Simulation summary

one Pd atom on free-standing graphene with a Stone-Wales defect; HSE06+rVV10 on r2SCAN+rVV10 geometries (remark: the same calculation in r2SCAN+rVV10 missed its lab check; the highest hop lies on one face, not in the crossing); energy at the top of the pass-through barrier, relative to the atom far from the sheet 3.54 eV; transition-state energy for passing through the sheet, relative to an adatom on the pristine sheet 4.73 eV
one V atom on free-standing monolayer 1H-MoS2 with O in place of both S atoms of one column; rev-vdW-DF2 on r2SCAN+rVV10 geometries (remark: the same calculation in r2SCAN+rVV10 missed its lab check); energy at the top of the pass-through barrier, relative to the atom far from the sheet -0.55 eV; transition-state energy for passing through the sheet, relative to an adatom on the pristine sheet 2.11 eV
single F atom on a pristine freestanding 1H-WS2 monolayer; r2SCAN+rVV10 (remark: r2SCAN+rVV10 missed the one such barrier measured); ΔE from the free atom to the saddle point for through-sheet diffusion 2.22 eV; energy relative to ½ F2 (at the transition state for passing through) 3.07 eV
isolated Fe atom on defective free-standing ML 1T-PtS2 (one V_S, upper S sublayer); r2SCAN+rVV10 (remark: this method missed its lab check); energy at the top of the pass-through barrier, relative to the atom far from the sheet -2.45 eV; transition-state energy for passing through the sheet, relative to bulk Fe 2.43 eV; transition-state energy for passing through the sheet, relative to an adatom on the pristine sheet -0.06 eV
single K atom on freestanding 1H-phase MoSe2 monolayer with two Se vacancies on opposite faces at nearest sites; RPBE on r2SCAN+rVV10 geometries (remark: the same calculation in r2SCAN+rVV10 missed its lab check; the highest hop lies on one face, not in the crossing); energy at the top of the pass-through barrier, relative to the atom far from the sheet 3.41 eV; transition-state energy for passing through the sheet, relative to an adatom on the pristine sheet 4.28 eV
single W atom on suspended single-layer 1H-MoSe2 with one V_Se in the top face; RPBE on r2SCAN+rVV10 geometries (remark: the same calculation in r2SCAN+rVV10 missed its lab check); energy at the top of the pass-through barrier, relative to the atom far from the sheet -0.52 eV; transition-state energy for passing through the sheet, relative to an adatom on the pristine sheet 0.46 eV
single Hf atom on suspended single-layer 1H-NbS2 with one V_S in the top face; r2SCAN+rVV10 on rev-vdW-DF2 geometries (remark: this method missed its lab check; noisy, as this method makes the sheet falsely magnetic); energy at the top of the pass-through barrier, relative to the atom far from the sheet -5.22 eV; transition-state energy for passing through the sheet, relative to an adatom on the pristine sheet 2.31 eV
one Zn atom on free-standing 1L 1H-MoS2 with a 21.8°-misoriented 5-7 tilt boundary with S-S bonds; HSE06+rVV10 on r2SCAN+rVV10 geometries (remark: the same calculation in r2SCAN+rVV10 missed its lab check; the saddle is unconfirmed); energy at the top of the pass-through barrier, relative to the atom far from the sheet -0.10 eV; transition-state energy for passing through the sheet, relative to an adatom on the pristine sheet 0.11 eV